With r²SCAN+U, we obtain for ZnNiSnF6 [No. 149] a density of states effective mass for electrons of 6.6 mₑ, an electron effective density of states (Nc) at 300 K of 4.3e+20 cm^-3, an energy separation to the next conduction band of the same spin of 0.03 eV, a m_h of 1.6 mₑ, a DOS effective mass m*_DOS (holes) of 2.3 mₑ and a valence-band effective DOS at 300 K of 9e+19 cm^-3. With DFT (r2SCAN), we obtain for SrPt2S4 [P21/m] a density of states effective mass for electrons of 0.90 mₑ, an electron effective density of states (Nc) at 300 K of 2.1e+19 cm^-3, an E_CB2 − E_CB1 of 0.60 eV, a m_h of 1.3 mₑ, a DOS effective mass m*_DOS (holes) of 3.3 mₑ and a valence-band effective DOS at 300 K of 1.5e+20 cm^-3. With r²SCAN+U, we obtain for Sr2Fe2O5 [No. 55] a density of states effective mass for electrons of 8.1 mₑ, an electron effective density of states (Nc) at 300 K of 5.8e+20 cm^-3, an energy separation to the next conduction band of the same spin of 0.00 eV, a m_h of 3.7 mₑ, a DOS effective mass m*_DOS (holes) of 4.7 mₑ and a valence-band effective DOS at 300 K of 2.6e+20 cm^-3. With r²SCAN+rVV10, we obtain for KPbYCl6 [No. 163] a density of states effective mass for electrons of 2.8 mₑ, an electron effective density of states (Nc) at 300 K of 1.2e+20 cm^-3, an E_CB2 − E_CB1 of 0.00 eV, a m_h of 13 mₑ, a DOS effective mass m*_DOS (holes) of 16 mₑ and a valence-band effective DOS at 300 K of 1.7e+21 cm^-3. Calculations on NaSbBr2Cl4 [No. 84] with r²SCAN+rVV10 yield a density of states effective mass for electrons of 1.6 mₑ, an electron effective density of states (Nc) at 300 K of 5.3e+19 cm^-3, an E_CB2 − E_CB1 of 0.02 eV, a m_h of 8.6 mₑ, a DOS effective mass m*_DOS (holes) of 13 mₑ and a valence-band effective DOS at 300 K of 1.2e+21 cm^-3. Calculations on C20H14I2N4O2 [P-1] with r²SCAN+rVV10 yield a density of states effective mass for electrons of 3.1 mₑ, an electron effective density of states (Nc) at 300 K of 1.4e+20 cm^-3, an E_CB2 − E_CB1 of 0.23 eV, a m_h of 2.2 mₑ, a DOS effective mass m*_DOS (holes) of 5.1 mₑ and a valence-band effective DOS at 300 K of 2.9e+20 cm^-3. With r²SCAN+U+rVV10, we obtain for RbMnAsCl6 [No. 149] a density of states effective mass for electrons of 2.9 mₑ, an electron effective density of states (Nc) at 300 K of 1.2e+20 cm^-3, an energy separation to the next conduction band of the same spin of 0.03 eV, a m_h of 31 mₑ, a DOS effective mass m*_DOS (holes) of 19 mₑ and a valence-band effective DOS at 300 K of 2e+21 cm^-3. Calculations on YCrTiO6 [No. 9] with r²SCAN+U yield a density of states effective mass for electrons of 9.6 mₑ, an electron effective density of states (Nc) at 300 K of 7.5e+20 cm^-3, an energy separation to the next conduction band of the same spin of 0.00 eV, an energy offset to the CBM of the other spin channel of 1.05 eV, a m_h of 7.4 mₑ and a DOS effective mass m*_DOS (holes) of 5.1 mₑ. With r²SCAN+U+rVV10, we obtain for CsHgVBr6 [No. 5] a density of states effective mass for electrons of 7.1 mₑ, an electron effective density of states (Nc) at 300 K of 4.8e+20 cm^-3, an energy separation to the next conduction band of the same spin of 1.10 eV, a m_h of 16 mₑ, a DOS effective mass m*_DOS (holes) of 9.9 mₑ and a valence-band effective DOS at 300 K of 7.9e+20 cm^-3. Calculations on NH4Fe(HPO3)2 [P63mc] with r²SCAN+U+rVV10 yield a density of states effective mass for electrons of 12 mₑ, an electron effective density of states (Nc) at 300 K of 1e+21 cm^-3, an energy separation to the next conduction band of the same spin of 0.00 eV, a m_h of 2.1 mₑ, a DOS effective mass m*_DOS (holes) of 4.0 mₑ and a valence-band effective DOS at 300 K of 2e+20 cm^-3. With DFT (r2SCAN), we obtain for LiCeAgSe3 [No. 11] a density of states effective mass for electrons of 25 mₑ, an electron effective density of states (Nc) at 300 K of 3.1e+21 cm^-3, an E_CB2 − E_CB1 of 0.00 eV, a m_h of 0.46 mₑ, a DOS effective mass m*_DOS (holes) of 0.57 mₑ and a valence-band effective DOS at 300 K of 1.1e+19 cm^-3. With r²SCAN+U, we obtain for GaGeMoO6 [No. 102] a density of states effective mass for electrons of 4.2 mₑ, an electron effective density of states (Nc) at 300 K of 2.1e+20 cm^-3, an energy separation to the next conduction band of the same spin of 0.29 eV, a m_h of 3.3 mₑ, a DOS effective mass m*_DOS (holes) of 8.0 mₑ and a valence-band effective DOS at 300 K of 5.7e+20 cm^-3.